Simulation summary

At the PET-OMAD-S (machine-learned potential) level, a Cd dopant on a Ca site (Cd_Ca) in Y2MgCa (P4mm) (site fraction 1/8) shows an energy of substitution of -0.30 eV. At the PBEsol level, a Ru dopant on a Ge site (Ru_Ge) in thortveitite-type Sc2Ge2O7 (C2/m) (site fraction 1/6) shows an energy of substitution of 4.10 eV.